First-principles data

Within HSE06 on r2SCAN geometries, a Zn atom (with a share of the trapped electrons; neighbours O at 2.00, 2.07 and 2.21 Å; nearest metal Zn at 2.49 Å; 4.1 Å from the defect) at interstitial H (charge -1; as a hydroxyl; nearest metals Ga at 2.4 Å, Zn at 2.5 Å, Zn at 2.5 Å, Zn at 2.9 Å and Ga at 3.1 Å) in low-density amorphous structure of InGaZnO4 at 5.53 grams per cubic centimetre (remark: such values missed their lab check; a learned potential made the glass; it may ionize in a larger cell; metals trap two of the electrons, and in HSE06 such forms are almost never as stable as charge +1; includes a lasting rearrangement of the glass) is found to have a ⁶⁷Zn quadrupole coupling C_Q (eQV_zz/h) of 21.9 MHz and an asymmetry η_Q of the quadrupole coupling tensor of 0.55.